DFT results

| Formula | Case | Method | Remark | Result |
|---|---|---|---|---|
| gaseous SiMe(OEt) | name: ethoxo(methyl)silicon | r2SCAN-D4//ωB97X-D3(BJ) | not checked against measurements; more diffuse functions might bind the anion more; the ion is at best metastable | adiabatic electron affinity 0.30 eV; anion vertical detachment energy 0.42 eV |
| gaseous HfCp2F2 | name: bis(cyclopentadienyl)difluorohafnium | ωB97M-V//ωB97X-D3(BJ) | not checked against measurements; more diffuse functions might bind the anion more; the ion is at best metastable; a dipole-bound anion wouldn't show in this basis | adiabatic electron affinity -0.27 eV |
| gaseous CF3CH2CHF2 | name: 1,1,1,3,3-pentafluoropropane | PBE0-D3(BJ)//ωB97X-D3(BJ) | not checked against measurements; the ion is at best metastable | adiabatic electron affinity (the anion is rearranged) -0.31 eV; anion vertical detachment energy (the anion is rearranged) 2.13 eV |
| gaseous W(tBu)Cl5 | name: (tert-butyl)pentachlorotungsten | ωB97M-V//ωB97X-D3(BJ) | not checked against measurements; far from the other functionals | adiabatic electron affinity 3.94 eV; anion vertical detachment energy 4.15 eV |
| gaseous CH2CH2SH | - | ωB97M-V//ωB97X-D3(BJ) | not checked against measurements | adiabatic electron affinity (the anion is in loosely held pieces) 2.05 eV |
| gaseous H5O3Si3 (SMILES O1[SiH]O[SiH2]O[SiH2]1) | - | ωB97M-V//ωB97X-D3(BJ) | not checked against measurements | adiabatic electron affinity 1.84 eV |
| gaseous SiMe2(CF3) | name: dimethyl(trifluoromethyl)silicon | ωB97M-V//ωB97X-D3(BJ) | - | adiabatic electron affinity 1.81 eV |
| gaseous CH3C(O)CHCO | - | ωB97M-V//ωB97X-D3(BJ) | not checked against measurements | adiabatic electron affinity 0.68 eV |
| gaseous TeO2Cl | name: chlorodioxotellurium | ωB97M-V//ωB97X-D3(BJ) | - | adiabatic electron affinity 4.45 eV |
| gaseous CF3CF=CH2 | name: 2,3,3,3-tetrafluoropropene | B2GP-PLYP-D3(BJ)//ωB97X-D3(BJ) | the ion is at best metastable | adiabatic electron affinity -0.44 eV |
| gaseous Ir(EtCp)(cod) | name: (1,5-cyclooctadiene)(ethylcyclopentadienyl)iridium | B2GP-PLYP-D3(BJ)//ωB97X-D3(BJ) | not checked against measurements; the ion is at best metastable | adiabatic electron affinity -0.73 eV; anion vertical detachment energy 0.31 eV |
| gaseous In(NEt2) | name: (diethylamido)indium | ωB97M-V//ωB97X-D3(BJ) | not checked against measurements | adiabatic electron affinity 0.06 eV |